{"formula": "amorphous 1:1:4 indium-gallium-zinc oxide", "case": "Zn atom (bonded to 4 O; 2.36 Å from the defect) at interstitial H (charge -1; as a hydroxyl; nearest metals Zn at 2.4 Å, Zn at 2.4 Å, Ga at 3.1 Å, In at 3.4 Å and Ga at 3.4 Å)", "xc": "r2SCAN", "remark": "such values missed their lab check; a learned potential made the glass; metals trap two of the electrons, and in HSE06 such forms are almost never as stable as charge +1", "quadrupole coupling C_Q of ⁶⁷Zn [MHz]": 24.8, "field-gradient asymmetry η": 0.47}
{"formula": "a-InGaZnO4 cooled at a rate of 3 × 10¹² K/s", "case": "Zn atom (bonded to 5 O; to 4 O without the defect; 2.82 Å from the defect) at interstitial H (charge +1; as a hydroxyl; nearest metals Ga at 2.5 Å, Zn at 2.7 Å, Zn at 2.7 Å, In at 2.8 Å and Zn at 2.8 Å)", "xc": "r2SCAN", "remark": "such values missed their lab check; a learned potential made the glass", "quadrupole coupling C_Q of ⁶⁷Zn [MHz]": 32.7, "field-gradient asymmetry η": 0.36}
{"formula": "amorphous 1:1:2 indium-gallium-zinc oxide", "case": "Zn atom (bonded to 4 O at 1.93 to 2.03 Å), quenched, defect-free, sample ID 1", "xc": "r2SCAN", "remark": "such values missed their lab check; a learned potential made the glass", "quadrupole coupling C_Q of ⁶⁷Zn [MHz]": 13.7, "field-gradient asymmetry η": 0.59}
{"formula": "amorphous 4:2:3 indium-gallium-zinc oxide", "case": "Zn atom (bonded to 4 O at 1.92 to 1.99 Å), quenched, defect-free, sample ID 4", "xc": "LAK on r2SCAN geometries", "remark": "such values missed their lab check; a learned potential made the glass", "quadrupole coupling C_Q of ⁶⁷Zn [MHz]": 29.0}